DFT results

compound & space group & case & theory & result \\
\hline
Y4CuSeS2 & P2/m, monoclinic & Te on the Se site, 1 in 4 & GGA-PBEsol & substitution energy 1.32 eV \\
Mg2ZnN2(100) surface & I4/mmm, tetragonal & 7.8 Å film & GGA-PBEsol & surface energy per unit area 1.75 J/m2 \\